Computed values

With HSE06, we obtain for the (100) surface of YSc4N5 (C2/m) (18.8 Å film) an electron affinity χ of 3.1 eV.
Calculations on YIn2N3 (Immm) with MACE-MPA-0 (machine-learned potential) yield a V/N of 14 Å^3/atom.
Calculations on K4Ta2Sb2O11N (Amm2) (close dopant pair) with PBEsol yield a net spin magnetic moment per cell of 2 Bohr magnetons, a max. atomic spin moment ms of 0.623 Bohr magnetons and an energy of the pair relative to the two isolated defects of -0.512 eV.
Calculations on a sheet of Mo2SeTe3 (P21/m) (1 layer) with r2SCAN+rVV10 (remark: doubtful) yield a VBM depth below vacuum of 5.3 eV.
Calculations on AlInN2 (P-4m2) with PBE yield a bulk elastic modulus of 155 GPa.
Calculations on the (100) surface of CoNi2 (C2/m) (12.0 Å film) with MEAM (force field) yield a surface formation energy of 1.7 J/m2.
Calculations on the (11-20) face of ZnGeN2 (zinc germanium dinitride) (R3m) (film thickness 6.4 Å) with HSE06 yield a calculated energy band gap of 1.7 eV. Experiment gives bulk ZnGeN2 (Pna21) a band gap of 3.2 eV.
Calculations on Hf2NbN3 (Immm) with PBEsol yield an electronic density of states near the Fermi level (within about 0.4 eV) of 0.319 states/eV per atom.